DFT results

With DFT (r2SCAN), we obtain for a Ga atom (bonded to 4 O; 3.67 Å from the defect) at interstitial H (charge -1; as a hydroxyl; nearest metals Ga at 2.5 Å, Ga at 2.5 Å, Ga at 2.5 Å, Ga at 2.6 Å and In at 2.8 Å) in amorphous In-Ga oxide (In:Ga = 1:2) (remark: not checked against measurements; a learned potential made the glass; metals trap two of the electrons, and in HSE06 such forms are almost never as stable as charge +1; includes a lasting rearrangement of the glass; without the cell's charged background, about 0.2 eV higher per unit of positive charge; with the core hole its sign may differ) an initial-state Ga 1s binding-energy shift (relative to its element's mean in the defect-free film) of 0.23 eV and an initial-state Ga 1s binding-energy shift (relative to the same atom without the defect) of 0.06 eV.